Computed values

Calculations on the point defect I_{Ge} in zinc-blende GeSi with r2SCAN (remark: this charge state isn't settled) yield a shortest I–Si separation, defect charge -1 of 2.64 Å and an I displacement from the ideal lattice site, charge state -1 of 0.11 Å.